Simulation summary

Compound	Space group	Method	Remark	Result
AgBrHgS	Pmma, No. 51	r2SCAN and r2SCAN+rVV10	has imaginary modes	high-frequency dielectric constant ε∞ 5.46; refractive index n 2.34; n_max − n_min 0.057; R (below Eg) 0.160; high-frequency polarizability α∞ 14.9 Å³ per formula unit; highest LO frequency of the IR-active modes 345 1/cm
CaSO4	P6422	DFT (r2SCAN)	signs depend on the cell's orientation	r41 (ionic) -0.14 pm/V